At the PBEsol level, Al4AsSb3 in Cm, No. 8 (+1.5% biaxial (010) strain at constant perpendicular cell length) shows an electron effective mass of 0.09 mₑ. According to PET-OMat-S (machine-learned potential), Ga5AlP3As3 in Pmm2, No. 25 (-1% axial strain in the [001] direction) has a volume per atom of 22.2 A^3/atom. According to PBE, Zn6B2C3O3 in Pmm2 has a unit-cell parameter a of 3.049 angstrom, a b-axis lattice constant of 6.515 angstrom, a unit-cell parameter c of 8.348 angstrom, a theoretical density of 4.986 g/cc, an average distance from each atom to its closest neighbor of 1.759 angstrom and a min. C–1NN distance of 1.424 angstrom. According to PBEsol, SrMgFeH6 in F-43m (on the lattice of BaMgFeH6) has an average distance from each atom to its closest neighbor of 1.808 angstrom and a mean bond length between the Sr site and its 12 nearest neighbours of 2.561 angstrom. At the PET-OMat-S (machine-learned potential) level, Cs2LiSbBr6 in P4/mmm, No. 123 shows a stiffness matrix element C44 of 3.67 GPa. According to MACE-MPA-0 (machine-learned potential), InGaN2 in R-3m, No. 166 (at p = 8 GPa) has a volume per atom of 10.9 A^3/atom. At the PBE+D3 level, MgAg2In in Fm-3m, No. 225 (-3% axial strain in the [111] direction) (remark: doubtful: the k-mesh, or the interpolation on it, may be too coarse) shows an electronic density of states near the Fermi level (within about 0.2 eV) of 0.205 states/eV per atom and a Fermi velocity averaged over the Fermi surface of 14.14 10⁵ m/s. According to GLLB-SC, GeSi3C4 in P3m1, No. 156 (-0.75% axial strain in the [0001] direction) has a hole effective mass (harmonic mean over directions) of 0.722 mₑ. According to LDA, CrNbS4 in Cmmm, No. 65 (+2% axial strain in the [001] direction) has an electronic density of states near the Fermi level (within about 0.2 eV) of 0.575 states/eV per atom, an electron spin polarization in an energy window around E_F of 15.00 % and a largest on-site spin moment of 2.095 μB. According to PBEsol, Co3Pd2Ni2 in R3m has a magnetic moment per atom of 1.03 μB per atom. According to MACE-MPA-0 (machine-learned potential), Ag2SeP in R-3m, No. 166 has a volume per atom of 19.3 A^3/atom. According to r2SCAN+rVV10, WCr3O12 in Pm has a calculated band-gap energy of 1.32 eV.